PBEsol run on InAl6Sb7 (R3m), neutral Al vacancy (site 6 of 6), 42-atom cell, from the pure elements (remark: doubtful) finished: formation energy = 2.5 eV
r2SCAN run on Zr2InS4 (P2/m), point defect V(Zr)[0] (site 1 of 2), 28-atom cell, chemical potentials of the pure elements finished: formation energy = 3.5 eV
PET-OMat-S (machine-learned potential) run on TaNb2WS8 (P-6m2), point defect V(Ta)[0], 48-atom cell, chemical potentials of the pure elements (remark: doubtful: it includes the strain energy of another functional's geometry) finished: formation energy = 5.7 eV
PET-OMat-S (machine-learned potential) run on TlSnCl3 (R-3), point defect V(Sn)[0], 30-atom cell, chemical potentials of the pure elements (remark: doubtful: it includes the strain energy of another functional's geometry) finished: formation energy = 1.0 eV
HSE06+D3(BJ) run on GaAlSeS (P-3m1), point defect V(S)[0], 32-atom cell, chemical potentials of the pure elements (remark: doubtful: it includes the strain energy of another functional's geometry) finished: formation energy = 3.5 eV
PBEsol run on TiPdGe (P-6m2), point defect Ti(Pd)[0], 36-atom cell, chemical potentials of the pure elements finished: formation energy = 1.2 eV
r2SCAN run on PbSnRu2O6 (R3), neutral Ru vacancy (site 2 of 2), 30-atom cell, from the pure elements (remark: doubtful: a reported test of magnetic order or of stability may not show what is said of it) finished: formation energy = -0.4 eV
r2SCAN run on In8N5P3 (Pm), point defect V(In)[0] (site 2 of 8), 32-atom cell, chemical potentials of the pure elements (remark: doubtful: a label or description may not fit the structure that was computed) finished: formation energy = 3.0 eV
PET-MAD-S 1.6 (machine-learned potential) run on CoAl3 (Cmcm), neutral B interstitial, 24-atom cell, Al-rich finished: formation energy = 2.1 eV
r2SCAN run on YCu3Al2 (P6/mmm), neutral Cu-on-Al antisite, 36-atom cell, from the pure elements finished: formation energy = 0.7 eV
LDA run on Ca4ZnAl (P4/mmm), point defect Al(Ca)[0] (4-fold site), 24-atom cell, chemical potentials of the pure elements (remark: doubtful: it includes the strain energy of another functional's geometry) finished: formation energy = 0.4 eV
r2SCAN run on KBaCoH6 (F-43m), point defect V(K)[0], 36-atom cell, chemical potentials of the pure elements finished: formation energy = 3.4 eV